Calculated properties

compound  system  method  remark  result
combined attack of HF and H3O⁺ on a Si(OSiH3)3-OH cluster representing SiO2 with Si–O bond rupture in aqueous medium  extra explicit H2O: 3, etchant: 1 mol/L, preassociated, mechanism: associative  ωB97M-V/SMD//B3LYP-D4  this method missed its lab check  Gibbs free energy barrier at 25 °C (largest rise from the reactants or any preceding minimum) 71.9 kJ mol⁻¹; log10 k (Eyring, per bond, k in s⁻¹, 25 °C, 1 M preassociated etchant) 0.2
Si–N bond rupture upon H3PO4 attack on the silicon nitride model compound Si(OH)3-N(SiH3)2 in aqueous media  3 extra explicit H2O, [etchant] = 1 M, associative pathway  PBE0-D3(BJ)/SMD//B3LYP-D4  this method missed its lab check; ωB97M-V's Si-N barriers are far below those from measured etch rates  Gibbs free energy barrier at 25 °C (largest rise from the reactants or any preceding minimum) 73.6 kJ mol⁻¹; log10(k_Eyring/s⁻¹) per bond at 25 °C with 1 mol/L etchant -0.1
In–Sb bond cleavage in In(OH)2(H2O)-SbH2 (a cluster model of InSb) by HBr in aqueous solution  3 extra explicit H2O, [preassociated etchant] = 1 M, direct route, no adduct  r²SCAN-D4/SMD//B3LYP-D4  this method missed its lab check; a lower path may exist; the metal has fewer neighbors than in many solids, so may react far more easily than its film; the metal may hold too few waters; ωB97M-V's barriers on metals are below measured ones  Gibbs free energy of activation ΔG‡ at 25 °C for the greatest climb from the reactants or any previously reached minimum (whether or not on the path) 131.6 kJ mol⁻¹; log10 k (Eyring, per bond, k in s⁻¹, 25 °C, 1 M preassociated etchant) -10.3
aqueous cleavage of the Si-H bond of Si(BH3⁻)(SiH3)(OH)-H (a cluster model of silicon with boron) by water  extra explicit H2O: 3, medium: pure water, mechanism: direct with no adduct  PBE0-D3(BJ)/SMD//B3LYP-D4  this method missed its lab check  Gibbs free energy barrier at 25 °C (largest rise from the reactants or any preceding minimum) 135.4 kJ mol⁻¹; log10 k (Eyring, per bond, k in s⁻¹, 25 °C, pure water) -10.9
ethylenediamine-assisted Si–O hydrolysis step in the aqueous etching of SiO2 (modeled by the Si(OH)3-OSiH3 cluster)  3 extra explicit H2O, [etchant] = 1 M, associative pathway  ωB97M-V/C-PCM//B3LYP-D4  this method missed its lab check  Gibbs free energy barrier at 25 °C (largest rise from the reactants or any preceding minimum) 53.4 kJ mol⁻¹; log10(k_Eyring/s⁻¹) per bond at 25 °C with 1 mol/L etchant 3.4
Al–O bond cleavage in AlF2(H2O)-OAl(OH)2(H2O) (a cluster model of Al2O3) by HCl in aqueous solution  3 additional explicit water molecules, 1 M preassociated etchant, incoming ligand binds to the metal first  ωB97M-V/SMD//B3LYP-D4  this method missed its lab check; the metal has fewer neighbors than in many solids, so may react far more easily than its film; the metal may hold too few waters; ωB97M-V's barriers on metals are below measured ones; forms with a further bridge, which can be much lower, were left out  Gibbs free energy barrier at 25 °C (largest rise from the reactants or any preceding minimum) 44.6 kJ mol⁻¹; log10 k (Eyring, per bond, k in s⁻¹, 25 °C, 1 M preassociated etchant) 5.0
reaction in water in which HF and H3O⁺ jointly split the Ge–N bond of a Ge(OH)3-NHGe(OH)3 cluster mimicking an oxidized germanium nitride surface  extra explicit H2O: 3, etchant: 1 mol/L, preassociated, mechanism: associative  PBE0-D3(BJ)/SMD//B3LYP-D4  this method missed its lab check  Gibbs free energy barrier at 25 °C (largest rise from the reactants or any preceding minimum) 30.8 kJ mol⁻¹; log10 k (Eyring, per bond, k in s⁻¹, 25 °C, 1 M preassociated etchant) 7.4
cleavage of the Si–Si bond in the Si cluster model Si(OH)3-SiH3 by aqueous HF2⁻  microsolvated by 4 extra waters, 1 mol/L etchant, associative route, not the most favorable path found  LC-ωPBE-D3(BJ)/SMD//B3LYP-D4  this method missed its lab check  Gibbs free energy barrier at 25 °C (largest rise from the reactants or any preceding minimum) 73.1 kJ mol⁻¹
aqueous cleavage of the Si-N bond of Si(NH2)2F-NHSiH3 (a cluster model of silicon nitride) by HO2⁻ (keeping its O-O bond)  3 extra explicit H2O, [etchant] = 1 M, associative pathway  ωB97M-V/C-PCM//B3LYP-D4  this method missed its lab check; probably overstates the barrier, as another protonated group would leave first; ωB97M-V's Si-N barriers are far below those from measured etch rates  Gibbs free energy of activation ΔG‡ at 25 °C for the greatest climb from the reactants or any previously reached minimum (whether or not on the path) 51.3 kJ mol⁻¹; log10(k_Eyring/s⁻¹) per bond at 25 °C with 1 mol/L etchant 3.8
splitting of the Si–O linkage of Si(NH2)2(OH)-OSiH3 (a molecular model of silicon oxynitride) by the OH⁻ anion in aqueous media  3 extra explicit H2O, [etchant] = 1 M, associative pathway  LC-ωPBE-D3(BJ)/SMD//B3LYP-D4  this method missed its lab check  Gibbs free energy barrier at 25 °C (largest rise from the reactants or any preceding minimum) 60.5 kJ mol⁻¹; log10(k_Eyring/s⁻¹) per bond at 25 °C with 1 mol/L etchant 2.2
Ge–Si bond cleavage in GeF3-SiH3 (a cluster model of SiGe) by F⁻ in aqueous solution  microsolvated by 3 extra waters, 1 mol/L etchant, associative route, not the most favorable path found  ωB97M-V/C-PCM//B3LYP-D4  this method missed its lab check; rough, as a constrained structure stands in for a saddle; ωB97M-V's barriers for Ge and SiGe are far above those from measured etch rates  Gibbs free energy barrier at 25 °C (largest rise from the reactants or any preceding minimum) 165.6 kJ mol⁻¹
Zr–N bond cleavage in Zr(OH)3-NH2 (a cluster model of an oxidized zirconium nitride surface) by OH⁻ in aqueous solution  hydrolysis reaction, 3 additional explicit waters, etchant concentration 1 mol/L  PBE0-D3(BJ)/SMD//B3LYP-D4  this method missed its lab check; the metal has fewer neighbors than in many solids, so may react far more easily than its film; the metal may hold too few waters; ωB97M-V's barriers on metals are below measured ones  Gibbs free energy barrier at 25 °C (largest rise from the reactants or any preceding minimum) 36.9 kJ mol⁻¹; log10(k_Eyring/s⁻¹) per bond at 25 °C with 1 mol/L etchant 6.3
the aqueous cleavage of the Si-H bond of Si(GeH3)2(OH)-H (a cluster model of SiGe) by OH⁻  3 further explicit waters, etchant at 1 mol/L, associative path  PBE0-D3(BJ)/SMD//B3LYP-D4  this method missed its lab check  Gibbs free energy barrier at 25 °C (largest rise from the reactants or any preceding minimum) 62.9 kJ mol⁻¹; log10(k_Eyring/s⁻¹) per bond at 25 °C with 1 mol/L etchant 1.8
Mo–O bond cleavage in MoO2(OH)-OMoO2OH (a cluster model of MoO3) by F⁻ in aqueous solution  3 additional explicit water molecules, 1 M etchant, pathway in which the metal first binds the incoming group  PBE0-D3(BJ)/SMD//B3LYP-D4  this method missed its lab check; the vibrations don't confirm a saddle; the metal has fewer neighbors than in many solids, so may react far more easily than its film; the metal may hold too few waters; ωB97M-V's barriers on metals are below measured ones; forms with a further bridge, which can be much lower, were left out  Gibbs free energy barrier at 25 °C (largest rise from the reactants or any preceding minimum) 27.4 kJ mol⁻¹; log10(k_Eyring/s⁻¹) per bond at 25 °C with 1 mol/L etchant 8.0
Si–N bond rupture upon HF attack on the silicon nitride model compound SiF3-NHSiH3 in aqueous media  3 extra explicit H2O, [etchant] = 1 M, associative pathway  r²SCAN-D4/SMD//B3LYP-D4  this method missed its lab check; ωB97M-V's Si-N barriers are far below those from measured etch rates  Gibbs free energy barrier at 25 °C (largest rise from the reactants or any preceding minimum) 40.6 kJ mol⁻¹; log10(k_Eyring/s⁻¹) per bond at 25 °C with 1 mol/L etchant 5.7
Ta–O bond cleavage in TaO(OH)2-OTaO(OH)2 (a cluster model of Ta2O5) by HCl in aqueous solution  3 additional explicit water molecules, 1 M pre-associated etchant, alternative to the lowest pathway found, incoming group binds to the metal first  ωB97M-V/C-PCM//B3LYP-D4  this method missed its lab check; rough, as a constrained structure stands in for a saddle; the metal has fewer neighbors than in many solids, so may react far more easily than its film; the metal may hold too few waters; ωB97M-V's barriers on metals are below measured ones; forms with a further bridge, which can be much lower, were left out  Gibbs free energy barrier at 25 °C (largest rise from the reactants or any preceding minimum) 44.3 kJ mol⁻¹